Simulation summary

r2SCAN+rVV10 shifted to the HSE06 gap run on HCFC-31 (P21) finished: onset of direct absorption at 1 per μm = 7.88 eV, theoretical onset above band gap = 0.12 eV, onset of direct absorption at 10 per μm = 7.99 eV, direct absorption at 589 nm = 0.00 per μm, efficiency of an ideal solar cell 0.5 μm thick by direct absorption = 0.0 %
r2SCAN+rVV10 shifted to the HSE06 gap run on LiAcI4 (C2/m) finished: onset of direct absorption at 1 per μm = 4.30 eV, theoretical onset above band gap = 0.99 eV, onset of direct absorption at 10 per μm = 4.62 eV, direct absorption at 589 nm = 0.00 per μm, efficiency of an ideal solar cell 0.5 μm thick by direct absorption = 0.1 %
r2SCAN shifted to the HSE06 gap run on K4Mg3H10 (potassium magnesium hydride) (I4/mmm) finished: onset of direct absorption at 1 per μm = 5.02 eV, theoretical onset above band gap = 0.90 eV, onset of direct absorption at 10 per μm = 5.53 eV, direct absorption at 589 nm = 0.00 per μm, efficiency of an ideal solar cell 0.5 μm thick by direct absorption = 0.0 %
r2SCAN shifted to the HSE06 gap run on strontium hydroxide bromide (C2/m) finished: onset of direct absorption at 1 per μm = 5.80 eV, theoretical onset above band gap = 0.06 eV, onset of direct absorption at 10 per μm = 6.66 eV, direct absorption at 589 nm = 0.00 per μm, efficiency of an ideal solar cell 0.5 μm thick by direct absorption = 0.0 %